DFT results

- HfO2 (P42/nmc), (100) surface, 3.6 Å film: DFT (LDA) EA 2.65 eV [lab value: HfO2 (phase not stated): electron affinity = 2.7 eV]
- tungsten disulfide (WS<sub>2</sub>), neutral W monovacancy in a sheet, 36-atom host supercell: DFT-HSE06 EA 5.23 eV
- In<sub>2</sub>SSe (P3m1, #156), atomically thin sheet, 3-layer: DFT (LDA) (remark: doubtful) EA 5.26 eV
- magnesium cadmium zinc oxide MgCdZn<sub>2</sub>O<sub>4</sub> (P3m1, #156), (11-20) facet, t<sub>film</sub> = 8.3 Å: PBE+D3 EA 4.09 eV
- indium aluminum phosphide InAl<sub>3</sub>P<sub>4</sub> (P3m1, #156), (11-20) facet, t<sub>film</sub> = 9.9 Å: HSE06@PBE EA 3.64 eV
- lithium nickel oxide (LiNiO<sub>2</sub>) (C2/m, #12), (100) facet, t<sub>film</sub> = 9.5 Å: DFT (LDA) EA 6.41 eV
- B<sub>2</sub>InN<sub>3</sub> (R-3c, #167), atomically thin sheet, 2-layer: rev-vdW-DF2 EA 3.20 eV
- Hf<sub>2</sub>S<sub>3</sub>Se<sub>3</sub>Ti (Cm, #8), atomically thin sheet, 2-layer: r²SCAN+D3(BJ) EA 5.47 eV
- Bi<sub>2</sub>SSe<sub>2</sub> (R-3m, #166), atomically thin sheet, 2-layer: PBE+D3(BJ) EA 5.06 eV
- 3R-molybdenum disulfide, atomically thin sheet, 3-layer: DFT (LDA) (remark: doubtful) EA 4.63 eV [lab value: MoS2 (P63/mmc): electron affinity = 4 eV]
- SSeW (C2/m, #12), atomically thin sheet, 2-layer: rev-vdW-DF2 EA 3.97 eV
- (010) O<sub>4</sub>SiSn surface (Cmmm, #65), t<sub>film</sub> = 13.0 Å: DFT (LDA) EA 6.31 eV
- zirconium hafnium oxide ZrHfO<sub>4</sub> (P2<sub>1</sub>/m, #11), (010) facet, t<sub>film</sub> = 3.4 Å: HSE06@PBE EA 2.15 eV
- gallium aluminum phosphide GaAl<sub>4</sub>P<sub>5</sub> (R3m, #160), (11-20) facet, t<sub>film</sub> = 5.8 Å: PBE+D4 EA 5.29 eV
- HgZnS2 (P3m1), (11-20) surface, 8.0 Å film: HSE06@PBE EA 4.25 eV
- (110) tetragonal yttrium phosphate surface, t<sub>film</sub> = 7.3 Å: DFT-PBEsol EA 2.63 eV
- InScO3 (P3m1), (11-20) surface, 8.4 Å film: DFT-r2SCAN EA 3.48 eV
- sodium aluminum silicide NaAlSi (P4/nmm, #129), (100) facet, t<sub>film</sub> = 4.1 Å: RPBE+D3 EA 2.73 eV
- BiSbSeTe<sub>2</sub> (R3m, #160), atomically thin sheet, 3-layer: HSE06@PBE (remark: doubtful) EA 4.30 eV
- Mg2Cl3Br (P-6m2), (11-20) surface, 4.3 Å film: DFT-PBEsol EA 3.39 eV
- SnGeSSe3, sheet: DFT-PBEsol (remark: doubtful) EA 5.46 eV
- AgInI4 (P2/m), sheet, 1 layer: r²SCAN+rVV10 EA 4.82 eV
- HgZnSeTe (P3m1), (11-20) surface, 12.9 Å film: DFT-PBEsol EA 4.61 eV
- aluminum arsenide (AlAs), (110) facet, t<sub>film</sub> = 6.1 Å: DFT-r2SCAN EA 5.03 eV [lab value: AlAs (zincblende, F-43m): electron affinity = 3.5 eV (298 K)]
- gallium aluminum oxide GaAl<sub>3</sub>O<sub>6</sub> (R-3, #148), (11-20) facet, t<sub>film</sub> = 9.8 Å: r²SCAN+D3(BJ) EA 3.72 eV
- (11-20) AlAsInP surface (R3m, #160), t<sub>film</sub> = 4.0 Å: PBE+rVV10L EA 3.67 eV
- (0001) hexagonal lanthanum chloride surface (P6<sub>3</sub>/m, #176), t<sub>film</sub> = 10.8 Å: r²SCAN+D4 EA 2.76 eV
- (100) Br<sub>2</sub>Cl<sub>3</sub>K<sub>5</sub> surface (Immm, #71), t<sub>film</sub> = 9.0 Å: DFT-PBEsol EA 1.55 eV
- rhombohedral bismuth selenide, atomically thin sheet, 2-layer: r²SCAN+D3(BJ) EA 5.02 eV
- In2TeS, sheet: WC (remark: doubtful) EA 4.13 eV
- Ga2Al3P2As3 (R3m), (11-20) surface, 7.9 Å film: DFT-PBE EA 4.27 eV
- niobium pentoxide (Nb<sub>2</sub>O<sub>5</sub>) (Pmmn, #59), (010) facet, t<sub>film</sub> = 12.9 Å: HSE06@PBE EA 3.87 eV [lab value: Nb2O5 (phase not stated): electron affinity = 4.33 eV]